## monoclinic HfO$_{2}$, N–Sr complex ($\mathrm{N_{O}}$–$\mathrm{Sr_{Hf}}$), lowest-energy configuration for each charge state
DD-r2SCAN results
remark: the supercell may bias an open shell's anisotropy; not checked against measurements
strain derivative of the defect formation energy, dE_f/dε, for biaxial tension in the (001) plane, q = +2, E$_{F}$ at the VBM: -204 meV/%
strain coefficient of the formation energy for uniaxial stress along [100], tension positive, charge state q = +2, E$_{F}$ = VBM: -26 meV/%